DFT results

Calculations on the manganese–arsenic complex (Mn_Ga–As_N) in wurtzite gallium nitride (charge 0, spin 2, about C3v symmetry, nucleus: Mn with 3 N at 1.99 to 2.00 Å and 1 As at 2.31 Å, part of the defect and with the most spin) with HSE06 (remark: not checked against measurements) yield a quadrupole coupling eQVzz/h of ⁵⁵Mn of 125 MHz and a field-gradient asymmetry η of 0.00.
With PBEsol on HSE06 geometries, we obtain for Mn on Zr's site in monoclinic ZrO2 (P21/c) (charge -2, spin 5/2, about C1 symmetry, nucleus: Mn with 7 O at 2.09 to 2.45 Å, part of the defect and with the most spin) (remark: not checked against measurements) a quadrupole coupling eQVzz/h of ⁵⁵Mn of 16.3 MHz.